Calculated properties

[r2SCAN+rVV10] NO adsorbed on bare Pd(111), coverage 0.95 per nm², intact: min. d(N–Pd), adsorbate N to surface Pd = 2.00 Å, largest Δr(N–O) upon adsorption = 0.044 Å